formula & symmetry & method & remark & result & experiment \\
\hline
Ca4BiSe2Cl & I4/mmm & rSCAN & doubtful: it includes the strain energy of another functional's geometry & ΔE$_{f}$ -1.94 eV atom⁻¹ & - \\
BeHgZn3Te5 & Imm2 & PET-OMAD-S (machine-learned potential) & without LO-TO splitting & top zone-centre optical mode 452 cm^-1 & - \\
wolframite-type magnesium molybdate & - & r²SCAN+rVV10 & doubtful: it includes the strain energy of another functional's geometry & ΔE$_{f}$ -2.59 eV atom⁻¹ & MgMoO4 (C2/m): formation enthalpy -329.9 kcal/mol (298 K) \\
LiTlThSe$_{3}$ & Cmcm, No. 63 & HSE06 & - & theoretical energy band gap 2.80 eV & - \\